With RPBE ΔSCF on r²SCAN+rVV10 geometries, we obtain for a Ru atom (in C7H9Ru; bonded to 5 C, and to O and 4 Ru of the surface) of the adsorbed product of the step Ru(EtCp)2 → Ru(EtCp)* + EtCp* on Ru(0001), with a quarter layer of O in hcp hollows (2×2) (coverage 0.99 per nm²) (remark: not checked against measurements; the product may have lower forms; less sure for a transition metal in a compound) a core-level Ru 3d5/2 binding-energy shift (relative to Ru bonded to 10 C in gaseous Ru(EtCp)2, after adding the adsorbate-free surface's work function) of -0.43 eV.
With r2SCAN, we obtain for arsenic on a molybdenum site at a coherent twin boundary (CTB) on (112) in cubic Mo (Im-3m) a net atomic charge of As from Bader analysis, site nearest the fault plane of -0.85 e, a nearest-neighbor distance of As on the site nearest the fault plane of 2.736 Å, a Q_Bader(As), far from the fault of -0.84 e, an As nearest-neighbour distance far from the fault plane of 2.741 Å and a ΔV_rel at a site remote from the fault plane of -1.4 Å³.
Calculations on the aqueous cleavage of the Si-Ge bond of Si(OSiH3)(GeH3)2-GeH3 (a cluster model of SiGe under its native oxide) by HF (3 further explicit waters, etchant at 1 mol/L, an alternative to the lowest path found, associative path) with PBE0-D3(BJ)/SMD//B3LYP-D4 (remark: this method missed its lab check; ωB97M-V's barriers for Ge and SiGe are far above those from measured etch rates) yield a Gibbs free energy of activation ΔG‡ at 25 °C for the greatest climb from the reactants or any previously reached minimum of 88.6 kJ mol⁻¹.
Calculations on one impact of a neutral 50 eV Ar atom on rearranged form of amorphous Si3N4 with F and NH (incident along the normal, on a line that passes 1.77 Å from H 0.7 Å above the top and 1.30 Å from N at the top, slab at 0 K) with r²SCAN molecular dynamics (remark: the total energy wasn't well conserved; one trajectory, not a mean; a learned potential made the glass) yield an energy of the most energetic Si recoil in the target of 8.13 eV, an energy of the most energetic N recoil in the target of 6.19 eV, an energy of the most energetic F recoil in the target of 0.79 eV and an energy of the most energetic H recoil in the target of 2.02 eV.
Calculations on wurtzite AlN doped with 8.33% In on the cation sites (σ = 0, single SQS configuration, Al44In4N48) with r2SCAN (remark: the same calculation in r2SCAN+rVV10 missed its lab check) yield a basal-plane high-frequency permittivity ε_∞,11, 3 ∥ c of 4.37 and a high-frequency relative permittivity ε_∞ along c of 4.56.
With LC-ωPBE-D3(BJ)/SMD//B3LYP-D4, we obtain for the aqueous oxidation of the Si-H bond of SiH-H on an edge of a ten-atom cage cut from silicon and capped with H, as on a (100) face (a cluster model of silicon) by H2O2 (3 further explicit waters, etchant at 1 mol/L, an alternative to the lowest path found, one-step oxidation) (remark: this method missed its lab check) a Gibbs free energy of activation ΔG‡ at 25 °C for the greatest climb from the reactants or any previously reached minimum of 200.4 kJ mol⁻¹.
With PBEsol, we obtain for S at the Rh(111)/TiN(001) coincidence interface (one solute per 1.00 nm² of interface, lattice-matched at 16:11 surface cells with a 4.3° twist, mismatch strain of 2.4% and -0.8% taken up by TiN) (remark: the same calculation in r2SCAN missed its lab check; an idealized interface, with no sites tried inside the TiN) a Rice-Wang strengthening energy per solute atom (positive = strengthening, negative = embrittling), solute remaining on the TiN surface of 0.13 eV.
Calculations on anion dissociation (SiH2(NCO)⁻ → SiH(NCO) + H⁻, gas phase) with ωB97M-V//ωB97X-D3(BJ) (remark: not checked against measurements) yield an E_diss at 0 K of 3.58 eV.
Calculations on an O atom (bonded to 3 Ga at 1.84 to 1.95 Å) in amorphous gallium-zinc oxide (5:1 Ga:Zn) (defect-free quenched configuration #2) with LAK on r²SCAN geometries (remark: such values missed their lab check; a learned potential made the glass) yield a ¹⁷O quadrupole coupling constant (C_Q) of 3.87 MHz.
Calculations on Al(CH3CH(CH2)CH3)I2 adsorbed on Al-terminated θ-CuAl2(001) with detailed balance with unit sticking on rev-vdW-DF2 (remark: this method missed its lab check on binding energies) yield a log10 k_des(200 °C) in s⁻¹ of -3.5, a log10 k_des(300 °C) in s⁻¹ of 0.2 and a log10 k_des(400 °C) in s⁻¹ of 2.8.
With PBEsol (partly with r²SCAN force constants) + T-matrix and Boltzmann transport, we obtain for zirconium substituting for indium in zinc-blende InP (charge +1, defect conc. 1E20 cm-3, w/o free-carrier scattering) (remark: the same calculation in r2SCAN missed its lab check on dopants that give free carriers; the defect's scattering is probably a little low) a mean defect-induced phonon scattering rate at 0.5 THz of 0.12 ns⁻¹, a mean defect-induced phonon scattering rate at 1 THz of 3.3 ns⁻¹, a mean defect-induced phonon scattering rate at 1.5 THz of 35 ns⁻¹, a mean defect-induced phonon scattering rate at 2 THz of 51 ns⁻¹ and a mean defect-induced phonon scattering rate at 3 THz of 4.3 ns⁻¹.
With r2SCAN, we obtain for Y interstitial in carbon-doped oxide (SiCOH) with CH3:Si = 2:3 (total cell charge 0, mean over cells of the lowest-energy site) (remark: the glass is a bond-switching model) a net atomic charge of Y from Bader analysis of 2.12 e and a total spin moment of the cell of 1 μB.
With LAK on r²SCAN geometries, we obtain for an O atom (bonded to 1 In and 2 Ga; 2.94 Å from the defect) at an O vacancy (charge +2; the missing O was bonded to 2 In and 2 Ga; nearest metals In at 2.1 Å, Ga at 2.4 Å, Ga at 2.5 Å, In at 2.5 Å and Ga at 3.6 Å) in amorphous indium-gallium oxide (1:2 In:Ga) (remark: such values missed their lab check; a learned potential made the glass) a ¹⁷O quadrupole coupling constant (C_Q) of 5.04 MHz.
With CCSD(T)//ωB97X-D3(BJ), we obtain for the formation of CoCl and CH3Cl from CoCl2 and CH3 via gas-phase abstraction (remark: the same calculation in ωB97M-V missed its lab check on transition metals' reaction enthalpies; a large T1 diagnostic) an enthalpy change from reactants to products at 298 K of 71.3 kJ mol⁻¹.
Calculations on interstitial H in amorphous In-Ga-Zn-O with an In:Ga:Zn atomic ratio of 2:1:1 (171-atom supercell, sample 4, E_F at the CBM, referenced to ½H2) with HISS (remark: a learned potential made the glass; not checked against measurements; includes a lasting rearrangement of the glass) yield an E_form at the most stable site (OH beside 2 trapped e⁻, q = -1) of -0.25 eV.
With binary-encounter-Bethe (BEB) theory on Hartree-Fock orbitals with an ωB97M-V threshold, we obtain for gaseous CoCl2(AsH3) (name: (arsine)dichlorocobalt) (remark: not checked against measurements; Hartree-Fock's electronic state may differ from DFT's) a k_iz (Maxwellian, T_e = 2 eV) of 2.9e-16 m³/s, a k_iz (Maxwellian, T_e = 3 eV) of 2.6e-15 m³/s, a k_iz (Maxwellian, T_e = 5 eV) of 1.8e-14 m³/s and a k_iz (Maxwellian, T_e = 10 eV) of 9.7e-14 m³/s.
Calculations on the gas-phase ion-pair formation e⁻ + CrO2H(OiPr) → CrO2(OiPr)⁺ (rearranged) + H⁻ + e⁻ with r²SCAN-D4//ωB97X-D3(BJ) (remark: not checked against measurements) yield a 0 K thermochemical threshold energy of 9.79 eV.
Calculations on TS2 for Si–O bond cleavage in Si(OH)2F-OSi(OH)3 (SiO2 cluster model) by aqueous HF2⁻ (3 further explicit waters, etchant at 1 mol/L, associative path; at this point: H transfer) with B3LYP-D4/C-PCM yield an interatomic distance r(Si-O) for the bond to the departing group of 1.901 Å and a magnitude of the unstable-mode frequency of 143 cm-1.
Calculations on Ni(PF3)2(a) → Ni(PF3)(a) + PF3(a), NiAl(110), Al/Ni termination with optB88-vdW//rev-vdW-DF2 (remark: this method puts whole depositions too far uphill) yield a Δ_rE for separately adsorbed species of 0.37 eV.
With scalar-relativistic PBE0, we obtain for a pair of neutral Y and Ir atoms in vacuum (pair energy minus the sum of the isolated-atom energies, lowest state found) (remark: not checked against measurements; lacks spin-orbit coupling, which matters here) an energy relative to the separated atoms at R = 1.1 Å of 137.9 eV, an energy relative to the separated atoms at R = 1.2 Å of 83.03 eV, an energy relative to the separated atoms at R = 1.3 Å of 48.90 eV, an energy relative to the separated atoms at R = 1.4 Å of 27.48 eV, an energy relative to the separated atoms at R = 1.5 Å of 14.06 eV and an energy relative to the separated atoms at R = 1.6 Å of 5.750 eV.
With scalar-relativistic r²SCAN, we obtain for an isolated pair of neutral Pd and W atoms (lowest electronic state found) an E_HOMO at R = 0.4 Å of -4.60 eV, an E_HOMO at R = 0.45 Å of -4.11 eV, an E_HOMO at R = 0.5 Å of -3.40 eV, an E_HOMO at R = 0.6 Å of -4.35 eV, an E_HOMO at R = 0.7 Å of -4.46 eV and an E_HOMO at R = 0.8 Å of -4.54 eV.
With r²SCAN+rVV10, we obtain for a surface O atom (bonded to H and Si, and to Hf of the adsorbate; level with the adsorbate-free surface's top heavy atom) beside the adsorbed product of the step O-Hf(C5H5)(NMe2)2* + H2O → O-Hf(NMe2)2(OH)* + CpH (earlier: HfCp(NMe2)3 binds at O-H and loses NMe2 as HNMe2) on α-cristobalite SiO2(101) with 4.9 single silanols per nm² (coverage 0.61 per nm²) (remark: the product may have lower forms) a bond distance R(O–H) of 0.97 Å, a bond distance R(O–Si) of 1.66 Å and an oxygen–hafnium bond distance to the adsorbate of 2.39 Å.
With PBEsol ΔSCF on r²SCAN geometries, we obtain for aluminum substituting for zinc next to interstitial oxygen in monoclinic InGaZnO4 (P2/m) (Ga and Zn ordered in rows, charge +1, on the O site with 2 Ga at 1.89 to 1.90 Å and 2 Zn at 1.99 to 2.34 Å, atom: Al with 5 O at 1.81 to 1.91 Å, part of the defect) (remark: such values missed their lab check, which had only other elements) an Al 2p core-level shift with respect to Al_Ga in the 0 charge state of 0.38 eV.
With a collision-limit estimate on ωB97M(2)//PBE0-D3(BJ), we obtain for the gas-phase reaction [CaMe2]2 → 2 CaMe2 (remark: not checked against measurements) a log₁₀ of the upper-bound high-pressure-limit rate coefficient in s⁻¹ at 200 °C of -4.8, a log₁₀ of the upper-bound high-pressure-limit rate coefficient in s⁻¹ at 300 °C of -0.7 and a log₁₀ of the upper-bound high-pressure-limit rate coefficient in s⁻¹ at 400 °C of 2.1.